The band of the Hf-O stretch of OH bonded to Hf (mixed with the bend of OH bonded to Hf; the 3rd highest in wavenumber of 3 such; 2 modes per cell) at the reacting site before the step Hf-O-H* + AlMe3 → Hf-O-AlMe2* + CH4 (earlier: HfCl4 binds at O-H and loses Cl as HCl, then H2O replaces the grafted group's Cl with OH, releasing HCl (three times)) on OH-terminated α-cristobalite SiO2(101) with 4.9 single Si-OH groups per nm² (1.6 nm² cell) was studied in r2SCAN+rVV10 (remark: not checked against measurements), where its IR band intensity per simulation cell (electric field along the surface normal) equals 14 km/mol.